First-principles data

When orthorhombic Ru3Y3Zn (Cmcm) is calculated with DFT-r2SCAN, the product of resistivity and electron mean free path along the least favourable axis is 23.6 ×10⁻¹⁶ Ω m².
When orthorhombic Au5Sr6 (Immm) is calculated with DFT-r2SCAN, the spectral width of the hyperbolic regime is 0.00 eV and the mean interband ε″ (800–2500 nm) is 27.
We ran DFT-r2SCAN on L12 Ga3Ho and found that its average partial charge on holmium by Bader partitioning is 1.36 e and its average partial charge on gallium by Bader partitioning is -0.45 e.
When Rb4Mg3SnCl12 (Im-3m) is calculated with r2SCAN+rVV10, the occupied Cl 3p band center relative to the valence band maximum is -2.57 eV.